r2SCAN+rVV10 gives Br_{S} in ordered GeSe₀.₂₅S₀.₇₅ (space group #2) (ordered alloy, Wyckoff position 2i, coordinated by 3 Ge at an average distance of 2.44 Å) a closest bromine–germanium distance, charge state +1 of 2.68 Å, a Br off-site displacement, q = +1 of 0.03 Å, a closest bromine–germanium distance, charge state -1 of 2.68 Å and a Br off-site displacement, q = -1 of 0.33 Å.